Relaxed structures from a DFT study of interstitial H in amorphous In-Hf-Zn oxide (In:Hf:Zn = 3:1:2)

They can include metastable forms and reference structures, such as a clean host or a free molecule. Learned potentials proposed many of the starting structures, and made any amorphous part.

A periodic cell (HHf10In30O85Zn20, charge +1), relaxed in r2SCAN:
146
Lattice="12.2729 0 0 0 12.2729 0 0 0 12.2729" pbc="T T T"
O 8.402 4.406 0.066
Hf 8.637 10.598 0.186
H 3.625 9.722 0.251
O 6.403 2.431 0.364
O 12.079 10.003 0.516
Zn 8.215 1.687 0.603
In 1.89 0.591 0.847
In 6.441 4.713 0.773
Zn 10.238 6.907 0.79
O 1.76 7.787 0.937
O 3.196 2.331 1.008
Zn 2.862 4.418 1.088
O 9.606 8.733 1.162
Zn 1.589 9.649 1.204
O 10.529 2.616 1.276
Zn 4.549 7.412 1.341
O 4.941 9.354 1.372
O 6.385 6.65 1.637
O 9.864 11.591 1.613
O 5.12 0.062 1.66
Zn 9.236 4.033 1.888
O 4.691 4.287 1.852
O 10.718 5.412 1.931
In 7.62 8.329 1.862
Zn 11.104 0.838 2.012
In 5.107 2.148 2.016
In 12.217 3.741 1.971
O 7.453 10.605 1.95
O 2.126 11.209 2.114
O 0.65 1.562 2.173
O 8.04 1.562 2.537
O 1.598 4.884 2.482
In 10.961 9.704 2.46
Hf 5.506 10.672 2.735
O 7.431 4.326 2.795
In 1.394 6.954 2.787
O 3.591 6.806 2.91
O 11.705 7.859 3.171
Hf 8.543 12.054 3.323
O 8.7 7.104 3.361
Zn 3.998 4.934 3.526
O 6.296 8.573 3.708
Zn 1.582 2.036 3.756
In 6.943 6.213 3.815
O 10.462 0.545 3.914
In 10.512 6.126 3.932
O 5.705 2.341 3.991
O 9.414 10.164 3.964
O 0.026 3.266 4.118
O 12.211 10.27 4.198
In 2.018 10.77 4.161
Hf 7.678 2.894 4.307
O 3.054 3.384 4.286
O 9.553 3.846 4.289
O 1.96 8.527 4.301
O 4.132 10.289 4.276
O 6.877 11.321 4.295
In 4.144 8.045 4.484
O 2.49 0.632 4.722
O 0.443 6.19 4.718
O 5.201 5.854 4.81
O 8.286 1.139 5.195
In 10.776 2.295 5.174
In 7.759 9.312 5.155
In 4.183 1.925 5.324
In 1.431 4.485 5.252
Hf 0.109 8.26 5.366
In 10.746 11.201 5.423
O 10.561 7.254 5.729
O 7.163 3.883 6.073
O 7.497 7.447 6.166
O 5.085 0.337 6.305
O 11.705 0.579 6.367
In 7.198 12.023 6.401
O 1.234 2.774 6.476
O 4.156 8.343 6.548
In 4.237 10.537 6.47
O 8.929 10.681 6.52
O 2.048 10.829 6.487
In 1.504 0.64 6.635
In 5.259 4.798 6.614
O 2.972 5.199 6.639
O 6.31 10.03 6.721
O 11.545 9.748 6.801
O 1.156 7.875 7.019
O 10.224 2.867 7.174
In 9.19 6.953 7.219
O 4.494 2.937 7.253
Zn 8.412 3.634 7.545
Zn 6.048 8.071 7.485
In 2.924 7.053 7.758
In 2.421 3.553 8.002
O 5.3 6.272 8.015
Zn 10.985 1.265 8.07
In 1.022 9.681 8.155
In 4.793 0.988 8.345
O 2.647 1.254 8.257
Zn 11.205 4.158 8.299
O 9.434 5.245 8.326
In 9.996 10.141 8.331
O 6.895 0.094 8.505
O 4.259 11.176 8.464
O 0.68 4.754 8.557
O 9.868 12.169 8.745
O 9.344 8.234 8.855
Zn 6.085 10.563 9.07
O 8.021 3.114 9.443
O 6.317 8.681 9.372
O 2.513 8.807 9.437
O 12.009 1.849 9.583
O 2.993 6.153 9.612
O 11.686 9.434 9.593
O 1.096 11.33 9.668
Zn 1.479 1.077 9.835
In 8.357 0.771 9.851
O 2.323 3.299 10.069
In 5.138 6.086 10.083
Zn 11.094 7.695 10.146
In 3.164 10.843 10.199
O 5.286 1.525 10.305
O 7.268 6.044 10.285
Zn 7.934 7.909 10.264
O 10.932 4.199 10.446
Hf 8.973 4.968 10.487
Zn 6.544 3.007 10.621
Hf 0.947 4.847 10.602
O 0.477 6.844 10.671
O 9.877 10.737 10.947
O 5.179 10.834 10.916
Hf 11.821 10.937 11.101
O 2.803 0.528 11.239
O 5.196 4.305 11.197
O 9.797 6.732 11.197
Hf 2.375 7.51 11.215
O 9.387 1.754 11.347
In 3.779 2.588 11.282
Hf 11.279 2.337 11.416
Zn 5.608 9.058 11.484
O 4.495 7.434 11.616
O 7.593 12.163 11.727
O 2.377 5.521 11.917
O 2.843 9.669 11.914
Zn 5.645 0.087 11.963
O 12.174 0.501 11.979
O 7.504 8.952 11.958
O 0.5 3.535 12.17

A periodic cell (HHf10In30O85Zn20, charge +1), relaxed in HSE06:
146
Lattice="12.2729 0 0 0 12.2729 0 0 0 12.2729" pbc="T T T"
O 8.394 4.43 0.072
O 6.382 2.376 0.348
H 3.612 9.718 0.288
Hf 8.662 10.487 0.33
O 11.967 10.068 0.36
Zn 8.197 1.632 0.586
In 6.426 4.683 0.737
In 1.823 0.615 0.796
Zn 10.209 6.883 0.753
O 1.704 7.812 0.91
O 3.191 2.315 0.968
Zn 2.849 4.402 1.068
Zn 1.458 9.693 1.068
O 10.492 2.61 1.235
Zn 4.556 7.416 1.345
O 9.584 8.702 1.252
O 4.925 9.352 1.422
O 5.108 0.047 1.707
O 6.367 6.601 1.67
O 9.892 11.559 1.689
O 4.685 4.263 1.832
Zn 9.214 4.029 1.898
O 10.699 5.417 1.945
In 7.572 8.281 1.922
In 5.085 2.135 2
In 12.193 3.748 1.951
O 7.458 10.576 2.032
Zn 11.071 0.869 2.05
O 0.626 1.59 2.148
O 2.004 11.225 2.06
O 1.571 4.895 2.436
O 8.051 1.52 2.54
In 10.968 9.727 2.478
O 7.403 4.275 2.785
In 1.42 6.965 2.752
Hf 5.509 10.659 2.772
O 3.59 6.807 2.92
O 11.736 7.893 3.152
O 8.66 7.061 3.395
Hf 8.536 12.046 3.386
Zn 4.011 4.929 3.508
Zn 1.584 2.057 3.731
O 6.276 8.573 3.737
In 6.928 6.12 3.791
In 10.537 6.215 3.892
O 10.452 0.567 3.951
O 5.682 2.304 3.969
O 9.425 10.155 4.022
O 0.021 3.285 4.1
In 2.036 10.784 4.105
O 12.233 10.295 4.175
Hf 7.666 2.854 4.306
O 3.051 3.394 4.277
O 9.526 3.767 4.266
O 1.986 8.553 4.275
O 4.126 10.309 4.298
O 6.875 11.294 4.351
In 4.156 8.051 4.484
O 2.498 0.646 4.702
O 0.492 6.213 4.682
O 5.207 5.835 4.814
O 8.243 1.108 5.208
In 10.793 2.321 5.185
In 1.439 4.495 5.231
In 7.735 9.336 5.177
In 4.185 1.926 5.316
Hf 0.169 8.269 5.343
In 10.786 11.22 5.411
O 10.612 7.259 5.705
O 7.152 3.884 6.051
O 7.534 7.514 6.212
O 5.113 0.365 6.356
O 11.722 0.596 6.362
O 1.238 2.786 6.441
O 4.181 8.343 6.543
In 4.244 10.537 6.488
O 2.072 10.848 6.477
In 7.203 12.024 6.457
In 1.51 0.646 6.604
In 5.262 4.793 6.622
O 2.967 5.201 6.639
O 8.98 10.764 6.558
O 11.603 9.745 6.751
O 6.314 10.055 6.75
O 1.205 7.898 7.008
O 10.21 2.849 7.181
O 4.469 2.94 7.224
In 9.237 6.968 7.184
Zn 8.413 3.68 7.543
Zn 6.08 8.066 7.53
In 2.951 7.048 7.738
In 2.393 3.557 7.984
O 5.326 6.253 8.024
Zn 11.007 1.283 8.076
In 1.059 9.695 8.146
O 2.615 1.269 8.235
In 10.07 10.067 8.231
In 4.739 1.005 8.343
Zn 11.189 4.161 8.341
O 9.485 5.295 8.291
O 4.259 11.201 8.479
O 7.082 -0.001 8.594
O 0.683 4.751 8.561
O 9.349 8.239 8.814
O 10.312 12.018 8.964
Zn 6.075 10.578 9.088
O 7.938 3.449 9.429
O 6.345 8.711 9.407
O 2.513 8.851 9.451
O 12.025 1.988 9.563
O 3.03 6.204 9.599
O 11.693 9.424 9.561
O 1.083 11.351 9.632
Zn 1.446 1.102 9.826
In 8.566 0.245 10.021
O 2.368 3.327 10.054
In 5.14 6.059 10.096
Zn 11.124 7.687 10.147
In 3.151 10.86 10.219
O 5.278 1.508 10.256
Zn 7.979 7.953 10.298
O 7.231 6.14 10.371
O 10.875 4.246 10.463
Hf 8.892 5 10.456
Zn 6.594 2.902 10.594
Hf 0.957 4.835 10.598
O 0.498 6.829 10.649
O 9.697 10.698 10.937
O 5.164 10.834 10.936
Hf 11.701 11.021 10.936
O 2.773 0.536 11.219
O 9.305 1.734 11.225
O 5.224 4.271 11.185
O 9.766 6.819 11.179
Hf 2.381 7.519 11.203
In 3.807 2.582 11.258
Hf 11.202 2.388 11.386
Zn 5.609 9.038 11.456
O 4.487 7.425 11.627
O 12.12 0.545 11.884
O 2.383 5.522 11.895
O 2.858 9.67 11.925
O 7.604 12.088 11.899
Zn 5.658 0.032 12.031
O 7.472 8.918 12.058
O 0.46 3.541 12.153

A periodic cell (HHf10In30O85Zn20, charge +1), relaxed in r2SCAN:
146
Lattice="12.2729 0 0 0 12.2729 0 0 0 12.2729" pbc="T T T"
O 8.443 4.357 0.085
Hf 8.731 10.622 0.165
O 6.421 2.44 0.351
Zn 8.245 1.721 0.619
In 1.93 0.617 0.835
In 6.487 4.696 0.766
O 12.118 10.068 0.827
Zn 10.206 6.908 0.888
O 3.217 2.364 1
Zn 2.886 4.478 1.03
O 1.84 7.856 1.008
Zn 1.775 9.798 1.133
O 9.606 8.747 1.197
O 10.556 2.595 1.293
Zn 4.752 7.357 1.317
H 2.709 7.522 1.284
O 5.073 9.302 1.454
O 5.18 0.099 1.645
O 6.512 6.636 1.609
O 9.826 11.665 1.636
O 4.706 4.328 1.825
Zn 9.267 4.02 1.911
In 7.636 8.394 1.901
In 5.124 2.178 2.011
In 12.243 3.726 1.972
O 10.748 5.392 1.975
O 7.483 10.635 1.959
Zn 11.112 0.823 2.064
O 2.376 11.264 2.119
O 0.662 1.515 2.176
O 1.615 4.915 2.457
In 10.964 9.698 2.529
O 8.05 1.591 2.557
Hf 5.526 10.725 2.739
O 7.458 4.328 2.811
O 3.588 6.841 2.8
In 1.305 6.92 2.917
O 11.669 7.826 3.238
Hf 8.541 12.067 3.331
O 8.742 7.087 3.369
Zn 3.98 4.938 3.497
Zn 1.589 2.009 3.761
In 6.977 6.222 3.842
O 6.346 8.521 3.754
O 10.465 0.553 3.961
O 5.707 2.374 3.994
In 10.486 6.05 4.01
O 9.423 10.177 3.994
O 0.042 3.242 4.111
O 12.236 10.271 4.246
In 2.039 10.761 4.155
Hf 7.685 2.9 4.327
O 3.05 3.384 4.276
O 9.578 3.863 4.34
O 1.956 8.488 4.294
O 4.151 10.276 4.267
O 6.877 11.316 4.304
In 4.171 8.051 4.421
O 2.495 0.634 4.746
O 5.184 5.856 4.77
O 0.401 6.136 4.776
O 8.268 1.144 5.22
In 10.803 2.295 5.218
In 7.779 9.306 5.196
In 4.191 1.924 5.326
In 1.433 4.45 5.281
Hf 0.063 8.259 5.402
In 10.745 11.206 5.459
O 10.545 7.242 5.78
O 7.18 3.915 6.082
O 7.519 7.428 6.192
O 5.093 0.33 6.301
O 11.719 0.566 6.409
O 2.078 10.818 6.447
In 7.21 12.008 6.436
O 1.212 2.766 6.507
O 4.195 8.327 6.481
In 4.258 10.523 6.47
In 5.264 4.806 6.599
O 2.981 5.188 6.634
O 8.943 10.666 6.564
In 1.52 0.622 6.673
O 6.322 10.021 6.73
O 11.53 9.732 6.816
O 1.157 7.853 6.993
O 4.51 2.942 7.24
O 10.222 2.851 7.207
In 9.192 6.963 7.289
Zn 6.051 8.063 7.475
Zn 8.425 3.65 7.562
In 2.967 7.067 7.695
In 2.426 3.563 8.018
O 5.317 6.261 8.018
Zn 10.981 1.223 8.111
In 1.048 9.689 8.095
In 4.8 0.984 8.343
O 2.671 1.3 8.265
Zn 11.226 4.096 8.352
O 9.449 5.245 8.383
In 10.043 10.163 8.416
O 6.858 0.063 8.531
O 4.242 11.182 8.47
O 0.682 4.758 8.588
O 9.798 12.178 8.761
O 9.33 8.256 8.926
Zn 6.02 10.529 9.128
O 2.648 8.764 9.218
O 6.252 8.646 9.373
O 8.026 3.097 9.45
O 1.067 11.406 9.453
O 12.017 1.929 9.559
O 3.014 6.195 9.583
O 11.76 9.386 9.577
In 8.312 0.827 9.846
Zn 1.457 1.082 9.82
O 2.339 3.35 10.089
In 5.149 6.197 10.106
Zn 11.035 7.706 10.156
In 3.092 10.836 10.182
O 5.31 1.55 10.301
Zn 7.865 7.959 10.302
O 7.275 6.065 10.362
O 10.948 4.187 10.518
Hf 9.013 5 10.535
Zn 6.523 3.081 10.593
Hf 0.916 4.826 10.636
O 0.442 6.853 10.632
Hf 2.296 7.59 10.991
O 5.038 10.842 10.979
O 10.114 10.65 11.06
O 2.804 0.542 11.21
O 5.188 4.366 11.199
Hf 12.116 10.745 11.194
In 3.79 2.594 11.269
O 9.824 6.718 11.279
O 9.413 1.71 11.37
Hf 11.308 2.263 11.432
O 1.83 9.703 11.447
O 4.377 7.553 11.642
Zn 5.544 9.176 11.712
O 7.602 12.102 11.655
Zn 5.67 0.113 11.938
O 0.002 0.427 11.891
O 2.296 5.613 11.923
O 7.495 9.015 11.961
O 0.539 3.467 12.188

A periodic cell (HHf10In30O85Zn20, charge +1), relaxed in HSE06:
146
Lattice="12.2729 0 0 0 12.2729 0 0 0 12.2729" pbc="T T T"
O 8.427 4.376 0.081
Hf 8.741 10.613 0.185
O 6.416 2.433 0.354
Zn 8.222 1.669 0.615
In 1.918 0.627 0.835
In 6.481 4.682 0.765
O 12.098 10.057 0.827
Zn 10.193 6.899 0.869
O 3.227 2.359 0.979
Zn 2.881 4.484 1.023
O 1.861 7.858 1.027
Zn 1.749 9.802 1.13
O 9.595 8.737 1.224
O 10.563 2.602 1.293
Zn 4.768 7.361 1.314
H 2.728 7.557 1.333
O 5.1 9.299 1.455
O 6.525 6.628 1.608
O 5.183 0.092 1.654
O 9.828 11.667 1.655
O 4.703 4.324 1.817
Zn 9.26 4.014 1.904
In 7.628 8.398 1.914
In 5.118 2.171 1.997
In 12.236 3.733 1.973
O 10.735 5.395 1.99
O 7.492 10.631 1.972
Zn 11.107 0.84 2.087
O 2.336 11.277 2.121
O 0.668 1.537 2.174
O 1.598 4.927 2.431
In 10.962 9.69 2.537
O 8.06 1.58 2.563
Hf 5.538 10.718 2.746
O 7.449 4.317 2.81
O 3.6 6.852 2.81
In 1.312 6.919 2.921
O 11.677 7.825 3.244
Hf 8.546 12.062 3.349
O 8.724 7.078 3.39
Zn 4 4.937 3.496
Zn 1.59 2.03 3.765
In 6.964 6.204 3.801
O 6.347 8.522 3.761
O 10.461 0.562 3.986
O 5.69 2.364 3.973
In 10.483 6.072 4.001
O 9.433 10.176 4.005
O 0.039 3.257 4.116
O 12.241 10.272 4.244
In 2.04 10.768 4.154
Hf 7.678 2.887 4.325
O 3.047 3.404 4.287
O 9.563 3.839 4.345
O 1.959 8.493 4.286
O 4.145 10.276 4.265
O 6.878 11.3 4.308
In 4.172 8.063 4.422
O 2.497 0.648 4.748
O 5.207 5.846 4.773
O 0.427 6.139 4.768
O 8.235 1.13 5.218
In 10.809 2.307 5.219
In 7.77 9.319 5.205
In 4.192 1.931 5.319
In 1.437 4.457 5.291
Hf 0.079 8.255 5.396
In 10.756 11.205 5.458
O 10.573 7.21 5.787
O 7.164 3.894 6.085
O 7.551 7.478 6.23
O 5.084 0.339 6.303
O 11.733 0.56 6.409
O 2.083 10.829 6.44
In 7.199 12.01 6.441
O 1.22 2.773 6.499
O 4.2 8.33 6.476
In 4.254 10.529 6.472
In 5.263 4.805 6.602
O 2.977 5.195 6.649
O 8.946 10.682 6.557
In 1.526 0.63 6.661
O 6.311 10.044 6.728
O 11.535 9.73 6.809
O 1.173 7.869 6.991
O 10.226 2.837 7.201
O 4.496 2.945 7.221
In 9.214 6.965 7.286
Zn 6.063 8.064 7.487
Zn 8.425 3.641 7.561
In 2.972 7.078 7.69
In 2.417 3.563 8.013
O 5.332 6.25 8.019
Zn 10.977 1.206 8.108
In 1.047 9.693 8.095
In 4.787 0.988 8.333
O 2.66 1.305 8.256
Zn 11.214 4.081 8.371
O 9.44 5.246 8.373
In 10.049 10.156 8.393
O 6.86 0.084 8.529
O 4.23 11.194 8.469
O 0.678 4.744 8.593
O 9.802 12.157 8.778
O 9.349 8.258 8.911
Zn 6.008 10.547 9.121
O 2.64 8.78 9.218
O 6.274 8.671 9.371
O 8.023 3.092 9.457
O 1.073 11.396 9.454
O 12.007 1.919 9.566
O 3.039 6.227 9.571
O 11.754 9.402 9.569
Zn 1.449 1.069 9.814
In 8.321 0.81 9.851
O 2.352 3.365 10.079
In 5.151 6.179 10.102
Zn 11.049 7.703 10.142
In 3.083 10.834 10.182
O 5.287 1.551 10.287
O 7.272 6.069 10.348
Zn 7.874 7.961 10.294
O 10.932 4.175 10.511
Hf 8.998 4.997 10.524
Zn 6.514 3.063 10.595
Hf 0.915 4.823 10.633
O 0.454 6.852 10.627
Hf 2.308 7.588 10.989
O 5.021 10.832 10.976
O 10.118 10.642 11.085
O 2.79 0.539 11.216
O 5.192 4.361 11.2
Hf 12.115 10.743 11.196
In 3.78 2.584 11.254
O 9.829 6.711 11.262
O 9.407 1.701 11.37
Hf 11.298 2.262 11.437
O 1.826 9.702 11.449
O 4.392 7.544 11.636
Zn 5.56 9.169 11.697
O 7.606 12.097 11.666
Zn 5.665 0.088 11.943
O 0.002 0.426 11.895
O 2.304 5.613 11.899
O 7.508 9.014 11.97
O 0.524 3.479 12.184

A periodic cell (HHf10In30O85Zn20, charge -1), relaxed in r2SCAN:
146
Lattice="12.2729 0 0 0 12.2729 0 0 0 12.2729" pbc="T T T"
Hf 8.675 10.461 0.337
O 6.459 2.463 0.415
Zn 8.196 1.501 0.563
In 1.832 0.591 0.769
In 6.369 4.75 0.825
Zn 10.159 6.893 0.777
O 12.108 10.105 0.814
O 3.179 2.286 0.974
O 2.145 7.899 0.98
O 10.424 2.56 1.144
Zn 2.85 4.372 1.096
Zn 1.77 9.756 1.143
Zn 4.285 7.371 1.315
O 9.54 8.693 1.288
O 5.16 0.027 1.633
O 4.943 9.275 1.615
Zn 9.14 4.031 1.651
O 6.184 6.649 1.716
O 9.775 11.643 1.679
In 12.145 3.682 1.882
O 4.648 4.203 1.878
O 10.651 5.344 1.856
Zn 11.071 0.808 1.971
In 5.106 2.1 2
In 7.521 8.232 1.99
O 0.596 1.559 2.118
O 7.452 10.521 2.122
O 2.293 11.297 2.107
O 1.488 4.855 2.359
O 8.036 1.528 2.522
In 10.987 9.669 2.519
In 1.387 6.932 2.704
O 7.449 4.327 2.763
Hf 5.515 10.721 2.805
O 3.527 6.677 2.976
O 11.689 7.762 3.12
O 8.666 6.998 3.377
Hf 8.587 12.075 3.392
Zn 3.987 4.845 3.564
Zn 1.52 1.982 3.747
O 10.524 0.564 3.914
In 10.477 5.97 3.879
O 5.704 2.267 3.979
In 6.927 6.182 4.034
O 6.322 8.474 3.951
O 9.477 10.202 4.01
O 12.269 3.254 4.095
Hf 7.692 2.902 4.24
O 1.952 8.572 4.204
O 12.237 10.241 4.225
In 2.027 10.786 4.151
O 2.993 3.317 4.253
O 4.158 10.323 4.333
O 9.557 3.873 4.352
In 4.076 8.062 4.393
O 6.883 11.331 4.431
O 0.612 6.19 4.641
O 2.473 0.633 4.748
O 5.129 5.668 4.851
O 8.373 1.181 5.128
In 10.772 2.289 5.215
In 7.781 9.471 5.223
In 1.43 4.451 5.262
Hf 0.098 8.166 5.309
In 4.186 1.964 5.358
In 10.799 11.206 5.459
O 10.68 6.969 5.684
O 7.169 3.636 6.084
O 5.101 0.332 6.323
O 7.2 6.512 6.277
H 8.812 8.518 6.267
O 11.755 0.566 6.382
O 4.098 8.305 6.44
In 7.242 12.254 6.434
O 1.231 2.753 6.5
In 4.262 10.501 6.514
O 2.085 10.813 6.486
O 8.932 11 6.553
In 1.54 0.616 6.703
In 5.515 4.842 6.729
O 2.91 5.169 6.676
O 11.449 9.626 6.743
O 6.314 9.798 6.944
O 1.139 7.855 6.964
In 9.137 6.827 7.053
Zn 5.964 7.847 7.069
O 10.194 2.75 7.228
O 4.556 2.991 7.271
Zn 8.424 3.57 7.581
In 2.89 7.018 7.745
In 2.426 3.566 8.01
Zn 10.953 1.15 8.1
O 5.1 6.38 8.097
In 0.939 9.669 8.084
O 2.729 1.291 8.273
O 9.482 5.204 8.25
In 9.834 9.978 8.28
In 4.872 1.045 8.377
Zn 11.176 4.067 8.407
O 6.983 0.355 8.48
O 4.388 11.183 8.496
O 0.648 4.729 8.635
O 9.501 7.976 8.762
O 10.217 11.926 8.933
Zn 6.187 10.57 9.005
O 2.608 8.748 9.222
O 7.661 3.681 9.386
O 1.089 11.414 9.385
O 12.017 1.99 9.502
O 11.683 9.405 9.596
O 7.94 10.102 9.575
O 2.859 6.135 9.659
Zn 1.435 1.093 9.823
Zn 11.084 7.617 10.024
In 8.494 12.249 10
O 2.399 3.307 10.087
In 3.086 10.796 10.118
In 5.045 6.083 10.17
O 7.153 6.488 10.169
Hf 8.768 5.169 10.333
O 5.341 1.431 10.406
O 10.598 4.142 10.447
Zn 8.12 8.186 10.353
Hf 1.069 4.86 10.636
Zn 6.689 2.858 10.729
O 0.422 6.836 10.76
O 5.05 10.664 10.927
O 9.191 1.641 11.128
Hf 2.269 7.638 11.122
Hf 12.059 10.776 11.147
O 2.808 0.489 11.184
O 5.214 4.303 11.228
O 9.712 6.889 11.204
Hf 11.096 2.343 11.275
In 3.841 2.561 11.28
O 10.063 10.718 11.285
O 1.778 9.758 11.425
O 4.388 7.587 11.545
O 12.212 0.481 11.814
O 7.525 12.008 11.925
Zn 5.57 12.243 11.907
O 2.398 5.576 11.986
Zn 5.494 9.156 11.95
O 0.376 3.526 12.053
O 7.392 8.889 12.133
O 8.27 4.592 12.227

A periodic cell (HHf10In30O85Zn20, charge -1), relaxed in HSE06:
146
Lattice="12.2729 0 0 0 12.2729 0 0 0 12.2729" pbc="T T T"
O 6.454 2.451 0.413
Hf 8.702 10.461 0.368
Zn 8.174 1.456 0.567
Zn 10.136 6.886 0.736
In 1.824 0.608 0.774
In 6.357 4.753 0.836
O 12.077 10.06 0.827
O 3.189 2.286 0.959
O 2.152 7.902 0.997
O 10.431 2.578 1.142
Zn 2.849 4.369 1.102
Zn 1.747 9.758 1.156
Zn 4.29 7.388 1.319
O 9.54 8.68 1.308
O 5.163 0.024 1.643
Zn 9.116 4.025 1.63
O 4.966 9.284 1.617
O 6.182 6.652 1.709
O 9.768 11.678 1.686
In 12.131 3.706 1.865
O 4.647 4.192 1.882
O 10.619 5.352 1.853
Zn 11.067 0.838 2
In 5.109 2.094 1.99
In 7.495 8.239 1.984
O 0.598 1.602 2.117
O 7.464 10.519 2.133
O 2.247 11.318 2.108
O 1.465 4.869 2.333
O 8.04 1.536 2.535
In 10.992 9.621 2.549
In 1.417 6.927 2.715
O 7.437 4.34 2.775
Hf 5.533 10.722 2.817
O 3.549 6.694 2.993
O 11.704 7.713 3.163
O 8.628 7.017 3.374
Hf 8.596 12.084 3.412
Zn 4.007 4.851 3.567
Zn 1.513 2.029 3.753
O 10.517 0.592 3.943
In 10.388 5.977 3.85
O 5.685 2.259 3.966
O 6.313 8.489 3.954
O 9.494 10.218 3.999
O 12.26 3.307 4.109
In 6.911 6.2 4.058
Hf 7.673 2.907 4.246
O 1.967 8.63 4.18
O 12.239 10.238 4.222
In 2.025 10.811 4.15
O 2.996 3.335 4.277
O 4.16 10.341 4.335
O 9.536 3.874 4.358
In 4.06 8.098 4.391
O 6.894 11.322 4.435
O 2.458 0.653 4.746
O 0.853 6.265 4.706
O 5.137 5.655 4.872
O 8.334 1.188 5.139
In 10.777 2.317 5.218
In 7.785 9.464 5.224
In 4.185 1.94 5.344
In 1.451 4.455 5.296
Hf 0.151 8.137 5.309
In 10.813 11.195 5.46
O 10.756 6.86 5.67
O 7.136 3.668 6.08
H 8.937 8.518 6.141
O 7.249 6.568 6.242
O 5.099 0.315 6.321
O 11.76 0.56 6.38
O 4.096 8.297 6.436
In 7.241 12.236 6.44
O 1.223 2.753 6.497
In 4.26 10.493 6.516
O 2.09 10.824 6.482
O 8.931 10.986 6.53
In 1.536 0.614 6.693
In 5.44 4.803 6.735
O 2.937 5.137 6.74
O 11.463 9.62 6.743
O 6.313 9.785 6.93
In 9.178 6.837 7.016
O 1.16 7.871 6.999
Zn 5.964 7.821 7.05
O 10.191 2.759 7.216
O 4.537 2.939 7.253
Zn 8.414 3.594 7.562
In 2.898 7.014 7.753
In 2.405 3.527 8.022
Zn 10.948 1.153 8.092
O 5.116 6.351 8.095
In 0.939 9.672 8.097
O 9.465 5.222 8.239
O 2.704 1.277 8.275
In 9.84 9.979 8.262
In 4.855 1.018 8.368
Zn 11.151 4.073 8.431
O 6.97 0.318 8.481
O 4.372 11.172 8.492
O 0.641 4.704 8.655
O 9.521 7.982 8.713
O 10.172 11.928 8.888
Zn 6.191 10.571 8.987
O 2.608 8.759 9.24
O 7.631 3.691 9.369
O 1.092 11.39 9.405
O 12.006 1.964 9.517
O 11.681 9.41 9.605
O 7.946 10.082 9.556
O 2.872 6.157 9.665
Zn 1.42 1.06 9.838
Zn 11.099 7.609 9.998
In 8.495 12.214 10.009
O 2.433 3.318 10.089
In 3.085 10.788 10.127
In 5.043 6.083 10.176
O 7.136 6.508 10.164
Hf 8.73 5.17 10.309
Zn 8.13 8.192 10.338
O 5.332 1.432 10.386
O 10.514 4.092 10.427
Hf 1.12 4.873 10.636
Zn 6.675 2.865 10.727
O 0.439 6.833 10.761
O 5.043 10.658 10.918
O 9.186 1.603 11.138
Hf 2.281 7.651 11.133
O 2.807 0.484 11.197
O 5.21 4.309 11.237
O 9.711 6.886 11.164
Hf 12.06 10.759 11.168
Hf 11.075 2.343 11.274
In 3.85 2.546 11.275
O 10.06 10.736 11.285
O 1.778 9.761 11.443
O 4.395 7.596 11.539
O 12.228 0.464 11.831
Zn 5.512 9.16 11.947
O 7.521 11.974 11.924
Zn 5.568 12.229 11.903
O 0.346 3.567 12.027
O 2.435 5.587 11.987
O 7.412 8.898 12.144
O 8.238 4.612 12.22
